DFT results

crystal & space group & case & functional & remark & result \\
\hline
Sc4AgCu2Ga & R-3m & (10-10)-oriented surface, t_film = 4.0 Å & vdW-DF2 & - & calculated band gap 0.00 eV \\
In5GaSe3S3 & Cm & sheet, 2 ML & optPBE-vdW & - & electron affinity 4.80 eV \\
GaAlAs2 & P-3m1 & Zn substituting for Ga, 1 in 9 & r²SCAN & doubtful & density of states within about 0.4 eV of the Fermi level 0.339 states/eV per atom \\
Fe2P2O7 & P21/c & (010)-oriented surface, t_film = 4.9 Å & r²SCAN & - & surface energy 0.71 J/m² \\
NiRhF6 & P312 & point defect H_i^0, 24-atom supercell & r²SCAN & - & net spin moment of the cell 8 μB; largest spin moment on one atom 1.804 μB \\
Cd4ZnSeTe4 & R3m & - & Stillinger-Weber (force field) & without LO-TO splitting & top optical phonon 264 cm⁻¹ \\
Ta2Ru & P-3m1 & point defect Au_Ru, substituted fraction x = 1/12 & r²SCAN & - & density of states within about 0.4 eV of the Fermi level 0.503 states/eV per atom \\
NbNiB2 & Pnma & (001)-oriented surface, t_film = 12.2 Å & r²SCAN & - & density of states within about 0.2 eV of the Fermi level 0.503 states/eV per atom \\
V2Pt3 & I4/mmm & (110)-oriented surface, t_film = 5.7 Å & r2SCAN+SOC & - & work function 5.00 eV \\
LuRhSn & P31m & Cu substituting for Rh (next to 6 Lu and 3 Sn), 1 in 9 & r²SCAN & - & substitution energy 0.96 eV \\
Hf4NiGe4 & C2/m & - & PET-OMat-S (machine-learned potential) & - & lowest optical phonon at the zone centre (negative if imaginary) 71.70 cm⁻¹ \\
MgLaRhSi2 & I-4m2 & point defect Bi_Si, substituted fraction x = 1/10 & optB86b-vdW & doubtful: it includes the strain energy of another functional's geometry & substitution energy 0.76 eV \\
In6PSb5 & C2 & - & GGA-PBEsol & - & shear modulus (Hill average) 21.71 GPa; Young's modulus (Hill average) 56.22 GPa; Poisson's ratio (Hill average) 0.295; Vickers hardness (empirical estimate) 3.278 GPa; longitudinal speed of sound in a polycrystal 3.656 km/s; transverse speed of sound in a polycrystal 1.972 km/s \\
Y2ScNiCu2Al3 & Amm2 & point defect Al_i^0, 36-atom supercell & r2SCAN+rVV10+SOC & - & density of states within about 0.4 eV of the Fermi level 0.571 states/eV per atom \\
UCrO4 & P21/c & (001) surface, 8.0 Å film & GGA-PBEsol & - & surface energy 1.03 J/m² \\
TaNb2Mo13 & P4/mmm & - & GGA-PBEsol & - & calculated band gap 0.00 eV \\
Ga4BP4Sb & - & (11-20) film, about 8 Å thick (on the ordered crystal's own axes) & GGA-PBEsol & - & electron affinity 4.42 eV \\
Ca2RhIn8 & P4/mmm & point defect V_Ca^0, vs. pure elements, 33 atoms/cell & DFT-LDA & doubtful: it includes the strain energy of another functional's geometry & defect formation energy 2.40 eV \\
PoSbI & C2/m & point defect Si_Sb, substituted fraction x = 1/12 & rVV10 & - & substitution energy 1.15 eV \\
In4PAsSb2 & P-4m2 & Sn substituting for Sb, 1 in 8 & MS0 & doubtful & net spin moment of the cell 0.258 μB; largest spin moment on one atom 0.059 μB \\
CoNiSnSb & Pmma & - & GGA-PBEsol & - & bulk modulus 139 GPa \\
Sr4OCl6 & P63mc & neutral He interstitial, 44-atom cell, from the pure elements & HSE & - & defect formation energy 0.16 eV \\
Sc3In2Al3N8 & P2/m & point defect Sn_Al (site 1 of 2), substituted fraction x = 1/6 & GGA-PBEsol & - & substitution energy 4.15 eV \\
Y5Bi4Se & I4/m & - & PET-OMAD-S (machine-learned potential) & - & energy of formation -1.14 eV per atom \\
Ga2Al3N4P & R3m & point defect As_N (site 3 of 4), substituted fraction x = 1/12 & HSE & - & density of states within about 0.4 eV of the Fermi level 0.034 states/eV per atom \\
MgHf2C & R-3m & (11-20)-oriented surface, t_film = 9.8 Å & r²SCAN & - & calculated band gap 0.00 eV \\
Mg3RhCu2 & - & (110) film, ≈9 Å thick, Mg → Zn substitution at the outermost Mg sites & WC & - & work function 4.31 eV \\
Zr2Rh2Au & P4/mbm & (100) surface, 11.0 Å film & HISS & doubtful: the cells may differ in a second way, such as a distortion that only some of them made, so their differences needn't come from the stated change & work function 3.55 eV \\
Sn2Se3 & R-3m & - & rVV10 & - & density of states within about 0.4 eV of the Fermi level 0.493 states/eV per atom \\
Ba2VPO7 & Cm & point defect Ba_i^0, 33-atom supercell & r²SCAN & - & net spin moment of the cell 2 μB; largest spin moment on one atom 0.725 μB \\
Ta4CoP & P4/mcc & point defect C_P, substituted fraction x = 1/4 & GGA-PBEsol & - & substitution energy 2.54 eV \\
NbSeI3 & C2/c & - & DFT-LDA & - & calculated widest gap near the Fermi level 0.534 eV; calculated gap between filled and empty levels 0.534 eV \\